{"formula": "hexagonal GaN", "case": "F interstitial adjacent to a Li atom occupying a Ga lattice site (F_i–Li_Ga), charge -2, spin 1/2, about Cs symmetry, nucleus: Ga with 4 N at 1.88 to 1.97 Å, 1.88 Å from the atom with the most spin", "xc": "HSE06", "nuclear quadrupole coupling constant (NQCC) of gallium-69 [MHz]": 20.0, "asymmetry parameter of the electric-field-gradient (EFG) tensor": 0.35, "∫(ρ↑ − ρ↓) dV over the atom's Voronoi cell [electrons]": -0.003, "site-projected net spin of s character (PAW sphere) [electrons]": -0.006, "local p-channel spin population (PAW-sphere projection) [electrons]": -0.010, "atomic d spin population ρd (PAW sphere) [electrons]": 0.011}
{"formula": "beta-Ga2O3", "sg": "C2/m", "case": "Al on Ga's site next to Mg on Ga's site, charge 0, spin 1/2, on the Ga site with 6 O at a mean 2.00 Å and the Ga site with 6 O at a mean 2.00 Å, about C1 symmetry, nucleus: Ga with 4 O at 1.81 to 1.93 Å, 1.93 Å from the atom with the most spin", "xc": "HSE06", "nuclear quadrupole coupling constant (NQCC) of gallium-69 [MHz]": 35.2, "asymmetry parameter of the electric-field-gradient (EFG) tensor": 0.30, "∫(ρ↑ − ρ↓) dV over the atom's Voronoi cell [electrons]": -0.006, "site-projected net spin of s character (PAW sphere) [electrons]": -0.004, "local p-channel spin population (PAW-sphere projection) [electrons]": -0.009, "atomic d spin population ρd (PAW sphere) [electrons]": 0.005}